First-principles data

We ran r2SCAN+rVV10 on S adsorbed on clean Ni(111), coverage 4.8 nm⁻² (0.62 nm^2 surface supercell) (remark: from a provisional projection) and found that its baseline mean ICOHP per surviving Ni–Ni back bond, prior to modification, surface Ni that goes on to bond 1 added S is -1.09 eV and its ICOHP_avg,after of retained Ni–Ni back bonds for surface Ni coordinated by 1 added S is -0.99 eV.
We ran r2SCAN+rVV10 on initially bare NiAl(110), after adsorbing 8.7 Br per nm² (0.92 nm² cell) (remark: from a provisional projection) and found that its mean ICOHP of the intact Al–Ni back bonds before modification, for surface Al bonded to 2 Br of the added atoms is -1.42 eV and its ⟨ICOHP⟩ of intact Al–Ni backbonds, after modification, surface Al with 2 added Br is -1.32 eV.